Ge5SiC2 (R3m); PBEsol; mean density of states in a window of roughly ±0.2 eV centred on E_F 0.118 states/eV per atom
GeSi3 (Cc); MS2; mean density of states in a window of roughly ±0.2 eV centred on E_F 0.037 states/eV per atom
HfTiHg (P4/nmm), with the lattice vectors of HfTiAg; PBEsol; lowest zone-centre optic mode frequency (negative when imaginary) 72.60 cm-1
FeCu5Pt2 (I4/mmm); r2SCAN+rVV10 (remark: not the ground state); magnetic moment per atom 0.47 μ_B/atom
Mo4Si2CN (P-3m1), with the lattice vectors of Ti4Si2CN; LDA; mean density of states in a window of roughly ±0.2 eV centred on E_F 0.870 states/eV per atom
ZrMoS2Te2 (P-6m2); r2SCAN+rVV10 (remark: without LO-TO splitting); highest optical phonon frequency at Γ 364 cm-1
Ag2SnSe3 (Imm2); TPSS; mean density of states in a window of roughly ±0.2 eV centred on E_F 0.082 states/eV per atom
BeSe (P-3m1); r2SCAN+D3(BJ); energy relative to zinc blende 113.2 meV per atom
AgAl4 (R-3m), uniaxial [11-20] strain of +1%; HSEsol; average volume per atom 16.3 Å3/atom
HfRh2Cu (Fm-3m); PBEsol; elastic constant C44 98.06 GPa; direction-averaged Drude plasma frequency 4.234 eV; orientation-averaged ρλ product 10.53 10⁻¹⁶ Ω m²; Poisson's ratio from the Hill-averaged bulk and shear moduli 0.383
Ta3Nb5Au2 (Amm2), at p = 8 GPa; PBEsol; lowest zone-centre optic mode frequency (negative when imaginary) 39.36 cm-1
Ti3Si4C7 (R3m); r²SCAN; calculated electronic band gap 1.06 eV
Sn2ZrSe6 (R-3); vdW-DF2; formation energy per atom -0.57 eV/atom
NbV2Mo (F-43m); PET-OMAD-S (machine-learned potential); bulk modulus K 179 GPa
InAlPAs (P3m1), strained +1.5% in shear between [1-100] and [0001]; HSE06; calculated electronic band gap 1.71 eV
HfW5Ga2 (P-4m2); PET-OMat-S (machine-learned potential); lowest zone-centre optic mode frequency (negative when imaginary) 82.48 cm-1
Cu2ScAlSe4 (I-42m); PET-OMat-S (machine-learned potential); average volume per atom 23.3 Å3/atom
LiTaRuPb (F-43m); rMS-RPBEl; reciprocal of the direction-averaged inverse hole effective mass 0.604 m0
Ag2GaAl2 (P-3m1), with the lattice vectors of Pd2GaAl2; r²SCAN; bulk resistivity × MFP, c direction 16.41 10⁻¹⁶ Ω m²
L12 CrNi3 (Pm-3m), +2% uniaxial strain along [001], other dimensions held; MEAM (force field); lowest zone-centre optic mode frequency (negative when imaginary) 180.6 cm-1
CaCd2ZnTe4 (R3m); PBEsol; conduction-band effective mass 0.09 m0
BaAu2SnTe4 (I222); MACE-MPA-0 (machine-learned potential); lowest zone-centre optic mode frequency (negative when imaginary) 19.69 cm-1
Y3Ru2Ni (P4/mmm), +1% (110) biaxial strain; HSE06; calculated electronic band gap 0.00 eV
MgSc3Ir2 (P4/mmm); PBEsol; elastic constant C33 89.56 GPa; elastic constant C44 54.82 GPa; direction-averaged Drude plasma frequency 3.974 eV; free-carrier plasma energy in the ab plane 3.717 eV; ħω_p,c 4.443 eV; orientation-averaged ρλ product 16.77 10⁻¹⁶ Ω m²
Cs3OI (Pm-3m); HSE06; theoretical density 4.399 g/cc; avg. NN distance r_NN 3.189 Å; cell parameter a 5.891 Å; average nearest-neighbor distance around Cs (CN = 2) 2.945 Å
Rb3NaAuICl2 (Pm); r²SCAN; average volume per atom 37.1 Å3/atom
YAgSe2 (C2/m); r²SCAN (remark: doubtful); conduction-band effective mass 0.83 m0
GaAlSb2 (Pmn21); LDA; calculated lowest direct band-gap energy E_dir 0.476 eV
WRu4Al3 (I4/mmm), uniaxial [100] strain of -2.25%; MACE-MPA-0 (machine-learned potential); lowest zone-centre optic mode frequency (negative when imaginary) 115.5 cm-1
VCrIr3Co3 (P-6m2); LDA; mean density of states in a window of roughly ±0.2 eV centred on E_F 0.957 states/eV per atom; maximum atom-resolved spin moment 0.002 Bohr magnetons; DOS spin polarization near E_F -4.39 %
D019 WIr3 (P63/mmc); HISS; calculated electronic band gap 0.00 eV
Cs2HgTe (Fm-3m); PET-OMat-S (machine-learned potential); formation energy per atom -0.79 eV/atom